{"formula": "amorphous form of InGaZnO₄", "case": "In atom (neighbours O at 2.09, 2.14, 2.17, 2.32 and 2.41 Å; H at 1.90 Å; nearest metal Zn at 3.05 Å; 1.9 Å from the defect) at interstitial H (charge -1; as H on metal; nearest metals In at 1.9 Å, Zn at 2.1 Å, Ga at 2.1 Å, Zn at 2.3 Å and In at 3.1 Å)", "xc": "r2SCAN ΔSCF", "remark": "not checked against measurements; a learned potential made the glass; usually not the lowest form at this charge; without the cell's charged background, about 0.2 eV higher per unit of positive charge", "In 3d binding energy relative to the average for indium in the defect-free film [eV]": -0.09}